Computed values

Crystal  Symmetry  Functional  Magnetic moment per atom [Bohr magnetons per atom]
IrBeLi2O4  #129  r²SCAN  0.0